Relaxed structures from a DFT study of the Al vacancy at the Al core of the 30° Shockley partial in AlAs (F-43m)

They can include metastable forms and reference structures, such as a clean host or a free molecule. Learned potentials proposed many of the starting structures, and made any amorphous part.

The defect in the dipole's cell (Al287As288, charge +3, net moment 0.9 μB), relaxed in r2SCAN:
575
Lattice="21.4726 -19.6914 0.9582 20.3661 19.6914 -0.876 0 0 16.0645" pbc="T T T"
As 12.508 9.421 -0.358
Al 14.84 10.24 -0.256
Al 28.768 10.232 -0.322
As 14.864 12.711 -0.257
As 17.213 6.151 -0.188
Al 19.536 6.96 -0.152
Al 26.486 6.965 -0.196
As 19.508 9.419 -0.188
As 26.46 9.415 -0.227
Al 21.828 10.23 -0.181
As 21.829 12.69 -0.167
Al 17.2 13.513 -0.183
Al 24.144 13.503 -0.193
As 28.886 2.904 -0.075
Al 17.286 3.695 -0.109
Al 24.247 3.685 -0.054
As 24.181 6.14 -0.143
As 17.263 15.976 -0.119
As 24.167 15.963 -0.128
Al 19.599 16.807 -0.088
As 21.944 2.862 -0.046
As 12.997 -0.457 0.134
As 19.78 -0.406 0.083
Al 15.244 0.422 0.06
Al 22.092 0.407 0.089
As 17.6 -3.678 0.213
Al 19.912 -2.863 0.193
As 26.886 -0.379 0.22
As 24.619 -3.667 0.253
Al 13.018 -2.919 0.281
Al 26.947 -2.844 0.326
As 29.338 -6.947 0.423
Al 29.217 0.497 0.355
Al 10.745 -6.305 0.453
Al 31.656 -6.079 0.528
As 10.78 -3.895 0.461
As 31.663 -3.583 0.489
As 8.403 -7.018 0.579
Al 6.102 -2.901 0.691
Al 33.999 -2.722 0.665
As 33.974 -0.206 0.71
As 6.145 -0.428 0.832
Al 3.906 0.447 0.929
As 41.26 -0.418 1.016
Al 38.964 0.422 1.048
As 4.236 2.889 1.181
Al 6.599 3.688 1.261
Al 34.606 3.754 1.383
As 6.653 6.149 1.375
As 34.589 6.205 1.47
Al 9 6.933 1.566
Al 11.344 10.262 1.629
As 9.594 -0.613 1.749
As 11.441 2.821 1.672
As 32.275 3.099 1.676
As 13.705 6.143 1.726
Al 29.932 7.03 1.675
As 29.936 9.466 1.68
Al 13.764 3.683 1.803
As 27.646 6.168 1.813
Al 16.033 6.963 1.805
As 16.015 9.427 1.764
As 22.988 9.413 1.828
Al 18.344 10.235 1.817
Al 25.301 10.227 1.79
As 18.358 12.698 1.828
As 25.295 12.682 1.803
Al 20.682 13.512 1.848
As 18.459 2.869 1.924
Al 20.774 3.684 1.949
Al 27.689 3.718 1.908
As 20.704 6.141 1.868
Al 23.018 6.956 1.864
As 20.734 15.975 1.915
Al 23.056 16.806 1.905
As 25.405 2.865 1.963
As 18.779 -16.81 2.145
Al 21.093 -15.974 2.125
As 16.317 -0.408 2.123
As 23.262 -0.417 2.111
Al 11.786 0.406 2.06
Al 18.623 0.416 2.092
Al 25.558 0.411 2.122
As 21.153 -13.514 2.225
Al 23.478 -12.693 2.244
As 21.087 -3.684 2.21
Al 16.445 -2.865 2.223
Al 23.404 -2.874 2.232
Al 16.542 -12.677 2.272
As 16.534 -10.226 2.316
As 23.503 -10.229 2.286
Al 18.852 -9.411 2.278
Al 25.832 -9.411 2.34
As 18.827 -6.955 2.272
As 25.838 -6.94 2.328
Al 14.185 -6.158 2.346
Al 21.145 -6.142 2.267
As 14.144 -3.7 2.309
Al 28.169 -6.107 2.41
As 28.172 -3.623 2.354
Al 9.564 -3.014 2.387
As 30.494 -10.278 2.489
Al 11.893 -9.44 2.452
As 11.882 -6.996 2.487
As 32.83 -6.946 2.544
Al 30.499 -2.707 2.481
As 30.554 -0.197 2.484
Al 7.241 -6.209 2.601
Al 35.155 -6.108 2.67
As 7.253 -3.758 2.651
As 35.185 -3.616 2.684
Al 7.494 0.416 2.724
Al 37.547 -2.856 2.82
Al 35.308 0.488 2.848
As 2.831 -0.42 2.944
As 37.636 -0.384 2.95
Al 0.541 0.425 2.98
As 7.819 2.825 3.257
As 35.677 2.885 3.365
Al 33.43 6.994 3.505
Al 10.19 3.592 3.613
As 10.181 6.076 3.603
Al 31.055 3.802 3.697
As 31.101 6.237 3.655
Al 12.509 6.941 3.711
As 12.509 9.42 3.658
Al 28.775 10.249 3.706
Al 14.835 10.258 3.75
As 14.847 12.738 3.736
As 17.209 6.143 3.83
Al 26.487 6.976 3.826
As 19.509 9.418 3.83
As 26.466 9.427 3.794
Al 21.831 10.233 3.838
Al 17.186 13.531 3.822
Al 24.16 13.513 3.826
As 14.947 2.862 3.853
As 28.812 2.863 3.92
Al 17.276 3.683 3.913
As 24.185 6.143 3.878
Al 19.534 6.957 3.868
As 21.841 12.696 3.85
As 17.231 15.999 3.872
As 24.214 15.979 3.888
Al 19.57 16.813 3.918
As 21.946 2.862 3.973
Al 24.245 3.687 3.963
As 22.226 -16.807 4.13
As 19.808 -0.413 4.1
Al 15.092 0.414 4.097
Al 22.107 0.408 4.111
Al 17.623 -15.976 4.157
Al 24.558 -15.979 4.154
Al 19.989 -12.695 4.238
As 17.613 -3.691 4.228
Al 19.92 -2.87 4.211
As 12.753 -0.425 4.196
As 26.645 -0.44 4.175
Al 28.908 0.384 4.177
As 17.67 -13.519 4.266
As 24.627 -13.519 4.256
Al 26.961 -12.708 4.331
As 20.003 -10.236 4.283
Al 15.375 -9.424 4.336
Al 22.326 -9.422 4.29
As 15.355 -6.973 4.337
As 22.308 -6.963 4.283
Al 24.633 -6.158 4.32
Al 17.665 -6.147 4.283
As 24.576 -3.7 4.262
Al 12.961 -2.879 4.302
Al 26.897 -2.887 4.315
As 13.067 -10.258 4.422
As 26.992 -10.243 4.36
As 29.336 -6.957 4.436
Al 29.326 -9.435 4.473
Al 10.69 -6.144 4.48
Al 31.663 -6.119 4.532
As 10.647 -3.655 4.492
As 31.694 -3.635 4.479
As 8.396 -6.992 4.602
Al 6.175 -2.902 4.706
Al 34.044 -2.852 4.725
As 6.427 -0.434 4.803
Al 31.956 0.55 4.816
As 34.205 -0.379 4.891
Al 4.085 0.414 4.918
As 41.144 -0.409 5.009
Al 38.835 0.43 5.01
As 4.265 2.871 5.19
Al 6.615 3.677 5.261
Al 34.521 3.741 5.378
As 6.661 6.141 5.379
As 34.572 6.184 5.49
As 32.235 2.881 5.594
Al 9.002 6.931 5.575
Al 11.343 10.254 5.647
As 11.401 2.792 5.713
As 13.693 6.126 5.746
Al 29.946 6.998 5.699
As 29.942 9.441 5.695
Al 13.743 3.659 5.829
As 27.65 6.16 5.832
Al 16.024 6.96 5.818
As 16.007 9.429 5.771
As 22.988 9.409 5.847
Al 18.337 10.239 5.827
Al 25.3 10.222 5.811
As 18.349 12.706 5.831
As 25.291 12.675 5.826
As 18.465 2.868 5.941
Al 27.676 3.711 5.91
As 20.706 6.139 5.886
Al 23.02 6.953 5.884
Al 20.677 13.519 5.856
As 20.728 15.984 5.913
Al 23.053 16.814 5.902
As 25.396 2.859 5.989
Al 20.779 3.682 5.969
Al 21.062 -15.98 6.138
As 16.335 -0.416 6.079
Al 18.634 0.414 6.083
As 18.736 -16.813 6.156
As 21.134 -13.521 6.239
As 21.082 -3.69 6.234
Al 16.443 -2.872 6.224
As 23.247 -0.423 6.155
As 30.191 -0.408 6.204
Al 25.54 0.408 6.176
Al 16.522 -12.691 6.287
Al 23.461 -12.699 6.26
As 16.526 -10.238 6.337
As 23.487 -10.24 6.302
Al 18.843 -9.419 6.296
As 18.821 -6.961 6.295
As 25.811 -6.97 6.342
Al 14.187 -6.168 6.345
Al 21.14 -6.149 6.287
As 14.144 -3.711 6.287
Al 23.399 -2.88 6.255
Al 11.666 0.393 6.279
Al 11.895 -9.455 6.432
Al 25.818 -9.432 6.359
As 11.884 -7.011 6.432
Al 28.139 -6.161 6.423
As 28.104 -3.696 6.353
Al 30.426 -2.858 6.411
As 30.493 -10.281 6.502
As 32.832 -6.956 6.564
Al 7.237 -6.223 6.637
Al 9.54 -3.012 6.626
Al 35.167 -6.148 6.708
As 7.234 -3.776 6.709
As 35.212 -3.671 6.752
Al 37.564 -2.872 6.852
As 2.83 -0.407 6.881
Al 0.521 0.425 6.933
Al 7.371 0.44 6.942
As 37.684 -0.401 7.016
Al 35.394 0.48 6.978
As 9.544 -0.606 7.249
As 7.783 2.859 7.293
As 35.638 2.903 7.37
Al 33.429 7.008 7.521
Al 10.168 3.61 7.642
Al 31.101 3.717 7.646
As 10.172 6.088 7.621
As 31.13 6.164 7.667
Al 12.505 6.943 7.729
As 12.508 9.42 7.677
Al 28.777 10.212 7.728
As 17.212 6.153 7.843
Al 26.492 6.959 7.849
As 19.505 9.421 7.841
As 26.464 9.409 7.813
Al 14.84 10.242 7.771
As 14.86 12.715 7.768
Al 17.195 13.523 7.841
Al 24.141 13.504 7.84
As 14.969 2.864 7.867
As 28.843 2.882 7.924
Al 17.287 3.696 7.925
As 24.186 6.136 7.899
Al 19.535 6.961 7.882
Al 21.825 10.231 7.852
As 21.825 12.692 7.861
As 17.253 15.992 7.897
As 24.164 15.964 7.9
Al 19.592 16.815 7.936
As 21.947 2.858 7.998
Al 24.25 3.681 7.993
As 22.217 -16.81 8.131
As 19.777 -0.41 8.13
Al 15.246 0.421 8.096
Al 22.088 0.404 8.148
Al 17.598 -15.973 8.174
Al 24.556 -15.984 8.155
As 17.596 -3.684 8.247
Al 19.908 -2.867 8.23
As 12.999 -0.458 8.169
As 26.753 -0.429 8.189
Al 29.025 0.451 8.174
As 17.664 -13.518 8.281
As 24.624 -13.525 8.262
Al 19.984 -12.696 8.254
Al 26.963 -12.722 8.341
As 20.002 -10.238 8.3
Al 22.325 -9.423 8.308
As 22.311 -6.963 8.3
Al 24.635 -6.155 8.337
Al 17.654 -6.143 8.301
As 24.587 -3.693 8.28
Al 13.019 -2.922 8.315
Al 26.911 -2.888 8.334
As 26.991 -10.254 8.375
As 13.049 -10.235 8.44
Al 15.366 -9.42 8.353
As 15.34 -6.965 8.356
Al 29.326 -9.444 8.49
As 29.333 -6.966 8.452
Al 10.746 -6.311 8.488
Al 31.66 -6.119 8.546
As 10.781 -3.9 8.496
As 31.673 -3.624 8.472
As 8.408 -7.034 8.62
Al 6.1 -2.9 8.722
Al 34.039 -2.893 8.771
As 6.142 -0.427 8.857
Al 3.901 0.447 8.947
As 34.301 -0.419 9.011
As 41.213 -0.407 9.027
Al 38.904 0.428 9.045
As 4.234 2.888 9.209
Al 6.598 3.687 9.292
Al 34.586 3.777 9.435
As 6.652 6.147 9.406
As 34.59 6.211 9.509
Al 32.264 0.634 9.647
Al 8.998 6.93 9.599
As 11.441 2.821 9.705
As 32.271 3.016 9.693
Al 29.98 6.95 9.718
As 29.956 9.404 9.714
Al 11.34 10.257 9.665
As 9.592 -0.614 9.78
Al 13.763 3.683 9.836
As 13.703 6.144 9.76
Al 16.032 6.964 9.835
As 16.012 9.428 9.794
Al 18.34 10.236 9.844
Al 25.301 10.225 9.825
As 25.294 12.68 9.834
Al 27.715 3.699 9.948
As 20.704 6.141 9.902
As 27.67 6.147 9.851
Al 23.019 6.955 9.9
As 22.987 9.413 9.861
As 18.355 12.7 9.851
Al 20.679 13.516 9.876
As 20.732 15.979 9.937
Al 23.055 16.809 9.931
As 18.462 2.869 9.96
As 25.431 2.853 10.008
Al 20.778 3.684 9.99
Al 21.065 -15.979 10.148
Al 11.783 0.406 10.093
Al 18.627 0.416 10.136
As 18.736 -16.808 10.166
As 21.09 -3.683 10.245
As 16.32 -0.409 10.161
As 23.298 -0.416 10.165
Al 25.608 0.403 10.195
As 21.138 -13.52 10.253
Al 16.538 -12.675 10.307
Al 23.466 -12.703 10.274
As 16.534 -10.226 10.349
As 23.491 -10.241 10.317
Al 18.85 -9.411 10.311
As 18.827 -6.955 10.306
Al 21.145 -6.141 10.301
As 14.145 -3.705 10.343
Al 16.445 -2.867 10.258
Al 23.409 -2.874 10.272
As 30.208 -0.412 10.25
Al 25.821 -9.43 10.372
As 25.816 -6.965 10.358
Al 14.184 -6.164 10.378
Al 28.146 -6.155 10.441
As 28.118 -3.686 10.375
Al 9.563 -3.015 10.418
Al 30.453 -2.881 10.45
As 30.491 -10.282 10.523
Al 11.898 -9.457 10.485
As 11.883 -7.011 10.519
As 32.828 -6.95 10.583
Al 7.24 -6.211 10.632
Al 35.171 -6.164 10.734
As 7.251 -3.759 10.682
As 35.222 -3.692 10.785
Al 7.49 0.417 10.751
Al 37.574 -2.882 10.872
As 2.832 -0.417 10.961
As 37.751 -0.413 11.048
Al 0.543 0.429 10.985
Al 35.482 0.481 11.083
As 7.817 2.825 11.287
As 35.669 2.916 11.425
Al 10.188 3.592 11.644
As 10.178 6.076 11.637
Al 33.447 6.991 11.556
As 31.146 6.157 11.725
Al 12.506 6.942 11.746
As 12.505 9.421 11.696
Al 28.783 10.235 11.723
Al 31.148 3.709 11.804
As 26.471 9.417 11.823
Al 14.839 10.237 11.793
As 14.859 12.707 11.796
As 14.945 2.861 11.884
Al 17.274 3.684 11.944
As 17.206 6.144 11.861
As 24.194 6.138 11.909
Al 19.53 6.959 11.898
Al 26.499 6.963 11.859
As 19.506 9.42 11.859
Al 21.827 10.236 11.868
As 21.838 12.699 11.878
Al 17.195 13.509 11.859
Al 24.157 13.516 11.854
As 17.256 15.972 11.914
As 24.21 15.982 11.916
As 21.962 2.862 12.009
As 28.879 2.876 11.97
Al 24.266 3.682 12.004
Al 19.589 16.805 11.954
As 22.219 -16.804 12.147
As 19.832 -0.407 12.14
Al 15.088 0.413 12.129
Al 17.623 -15.964 12.201
Al 24.554 -15.977 12.178
Al 19.928 -2.865 12.247
As 12.75 -0.426 12.228
As 26.817 -0.414 12.235
Al 22.141 0.409 12.161
As 17.676 -13.508 12.301
As 24.626 -13.518 12.285
Al 19.995 -12.688 12.271
As 20.008 -10.229 12.316
Al 22.331 -9.415 12.323
As 22.316 -6.954 12.316
Al 17.669 -6.144 12.317
As 17.619 -3.687 12.262
As 24.598 -3.683 12.297
Al 12.959 -2.88 12.333
Al 29.112 0.456 12.299
Al 26.961 -12.707 12.362
As 26.993 -10.241 12.393
Al 15.38 -9.423 12.372
As 15.359 -6.971 12.371
Al 24.642 -6.146 12.354
Al 26.924 -2.877 12.362
As 13.073 -10.262 12.46
Al 29.328 -9.432 12.508
As 29.34 -6.952 12.471
Al 10.69 -6.147 12.508
As 10.645 -3.658 12.523
As 31.691 -3.6 12.516
As 8.398 -7.003 12.626
Al 31.665 -6.097 12.569
Al 6.171 -2.898 12.734
Al 34.072 -2.858 12.799
As 6.425 -0.431 12.831
Al 4.083 0.418 12.943
As 34.315 -0.399 13.047
As 41.228 -0.42 13.046
Al 38.95 0.431 13.064
As 4.263 2.875 13.216
Al 6.614 3.679 13.291
As 6.661 6.143 13.411
Al 34.596 3.773 13.506
As 34.606 6.212 13.546
Al 9.003 6.936 13.609
As 11.398 2.791 13.745
Al 29.955 7.005 13.717
As 29.945 9.446 13.719
Al 11.34 10.27 13.683
As 32.328 2.92 13.813
As 13.692 6.125 13.779
As 16.01 9.419 13.812
Al 25.3 10.223 13.835
Al 13.74 3.659 13.861
As 20.705 6.142 13.913
As 27.665 6.152 13.864
Al 16.024 6.953 13.853
Al 23.019 6.956 13.909
As 22.986 9.412 13.873
Al 18.34 10.232 13.863
As 18.356 12.696 13.871
As 25.29 12.676 13.853
Al 20.681 13.514 13.892
Al 23.059 16.813 13.938
As 18.465 2.87 13.968
As 25.431 2.858 14.025
Al 20.779 3.686 13.995
Al 27.715 3.7 13.974
As 20.736 15.978 13.952
As 16.335 -0.414 14.108
Al 18.633 0.416 14.108
As 18.765 -16.805 14.184
Al 21.082 -15.972 14.167
As 23.33 -0.406 14.194
Al 25.654 0.411 14.236
As 21.147 -13.513 14.271
Al 16.55 -12.67 14.33
Al 23.471 -12.69 14.292
As 23.496 -10.229 14.334
Al 18.857 -9.405 14.33
As 18.834 -6.948 14.328
Al 21.153 -6.135 14.321
As 14.145 -3.708 14.318
As 21.102 -3.675 14.268
Al 16.444 -2.869 14.255
Al 23.423 -2.865 14.293
Al 11.661 0.393 14.31
As 16.541 -10.22 14.373
Al 25.825 -9.419 14.391
As 25.823 -6.954 14.376
Al 14.188 -6.163 14.376
As 28.125 -3.67 14.397
As 30.319 -0.373 14.382
As 30.493 -10.275 14.538
Al 11.897 -9.448 14.463
As 11.885 -7.005 14.463
Al 28.151 -6.139 14.458
Al 30.453 -2.843 14.498
Al 32.574 0.555 14.482
As 32.825 -6.934 14.607
Al 7.236 -6.22 14.657
As 7.231 -3.773 14.736
Al 9.538 -3.01 14.655
Al 35.169 -6.152 14.756
As 35.225 -3.683 14.811
Al 37.59 -2.901 14.892
As 2.857 -0.41 14.921
Al 0.558 0.427 14.982
Al 7.366 0.441 14.976
As 37.875 -0.451 15.068
Al 35.618 0.381 15.077
As 9.54 -0.605 15.281
As 7.78 2.86 15.324
As 35.743 2.858 15.43
Al 33.439 7.039 15.561
Al 10.166 3.61 15.674
As 10.171 6.089 15.653
As 31.121 6.265 15.724
Al 31.122 3.833 15.751
Al 12.505 6.944 15.76
As 14.968 2.864 15.897
As 22.231 -16.805 16.164
Al 17.656 -15.962 16.219
Al 24.565 -15.98 16.188
As 17.692 -13.507 16.319
As 24.632 -13.519 16.295
Al 20.007 -12.683 16.29
As 20.017 -10.225 16.333
Al 22.339 -9.408 16.341
As 22.328 -6.947 16.334
Al 17.66 -6.136 16.332
Al 26.968 -12.714 16.374
As 26.997 -10.245 16.407
Al 15.374 -9.405 16.386
As 15.345 -6.953 16.388
Al 24.654 -6.131 16.373
As 13.056 -10.208 16.476
Al 29.329 -9.429 16.525
